Crystal & Space group & Functional & Result \\
\hline
CrAl5 intermetallic & #182 & GGA-PBEsol & density of states within about 0.4 eV of the Fermi level 0.302 states/eV per atom; shear modulus (Hill average) 90.70 GPa; Young's modulus (Hill average) 216.6 GPa; elastic constant C11 223.5 GPa; elastic constant C12 64.94 GPa; elastic constant C13 55.74 GPa \\
Pt5InSi & P4/mmm & PET-MAD-S 1.6 (machine-learned potential) & volume 16 Å³ per atom \\
ZrIrPtZn intermetallic & #119 & LDA & volume 15 Å³ per atom \\
Ba2FeH6 & Fm-3m & PET-OMat-S (machine-learned potential) & shear modulus (Hill average) 21.61 GPa; Young's modulus (Hill average) 55.20 GPa; elastic constant C11 78.44 GPa; elastic constant C12 22.64 GPa; elastic constant C44 18.20 GPa; Poisson's ratio (Hill average) 0.277 \\